{"formula": "C10H12N2", "sg": "Cc", "xc": "r2SCAN+D3(BJ)", "lowest optical phonon at the zone centre (negative if imaginary) [cm⁻¹]": 20.75}
{"formula": "Sr3Ta2TiO9", "sg": "P-3m1", "xc": "SevenNet-l3i5 (machine-learned potential)", "lowest optical phonon at the zone centre (negative if imaginary) [cm⁻¹]": 77.88}
{"formula": "MgIrLi2", "sg": "F-43m", "xc": "DFT-PBEsol", "lowest optical phonon at the zone centre (negative if imaginary) [cm⁻¹]": 201.0}
{"formula": "MgS", "sg": "P6_3mc", "case": "started as P63mc", "xc": "DFT-PBEsol", "lowest optical phonon at the zone centre (negative if imaginary) [cm⁻¹]": 59.35, "mean electronic relative permittivity": 4.117, "long-wavelength refractive index (mean over directions)": 2.029, "birefringence (extraordinary less ordinary index)": 0.013, "measured": "MgS (B1, Fm-3m): refractive index = 2.271 (at 589 nm); MgS (rock-salt, Fm-3m): electronic permittivity = 5.11"}